Computed values

Within DFT-LDA, ordered Hg₀.₂Cd₀.₈S₀.₈Se₀.₂ (I4̄m2) is found to have a hole mass (harmonic mean over directions) of 0.158 m_e.

Within DFT (PBE), RuTiO4 (Cmmm) is found to have a volume of 10.8 Å³/atom.

Within DFT (PBE), Mn₂Cd₃Te₅ (R3̄m) (remark: not the ground state) is found to have a density of states within about 0.2 eV of the Fermi level of 0.345 states/eV per atom, a spin polarisation near the Fermi level of 35.80 % and a largest spin moment on one atom of 4.609 μB.

Within DFT (PBE), ordered PbS₀.₂₅Se₀.₅Te₀.₂₅ (P3m1) (in the unit cell of Hg₄SSe₂Te) is found to have a density of states within about 0.2 eV of the Fermi level of 0.406 states/eV per atom.